Simulation summary

We ran rev-vdW-DF2 on a bilayer of GaSe-type In2SeTe (Te-In-In-Se from the bottom) on GaSe-type In2SeTe (Se-In-In-Te from the bottom) midway between AbbA BaaB and AbbA CbbC stacking (stacking written from the bottom layer up, anion sites capitalized) (remark: not checked against measurements; sensitive to the choice of valence shells) and found that its energy relative to AbbA BaaB stacking is 22.93 meV per unit cell and its interlayer spacing between the facing atomic planes is 3.442 Å.